First-principles data

| compound | case | functional | remark | molecular ΔE_ads (negative for binding) [eV] |
|---|---|---|---|---|
| amorphous SiO2 film surface with an areal OH density of 4.1/nm² | tris(acetylacetonato)ruthenium adsorbed on a full inhibitor layer of (dimethylamino)trimethylsilane (bound by SiMe3(NMe2) + H* → SiC3H9* + C2H7N; 2.8 per nm²), less one molecule per cell,, 1.45 nm² of surface per supercell | HSE06-D3(BJ)//r2SCAN+rVV10 | not checked against measurements; crowded by its periodic images; one patch of a glass that a learned potential made; the slab has a lower form | -0.95 |